Simulation summary

With rev-vdW-DF2, we obtain for OH on the (111) surface of iridium precovered with 3.9 CO species per nm² (A = 1.03 nm²) a nearest surface Ir distance from adsorbate O of 2.17 Å and an O–H bond length in the adsorbate of 0.98 Å. Calculations on O3 adsorbed on the clean IrO2(110) surface (non-dissociative adsorption, θ = 0.83 nm⁻²) with vdW-DF2 (remark: the thin slab distorts) yield a minimum O-Ir distance between adsorbate O and surface Ir of 1.97 Å.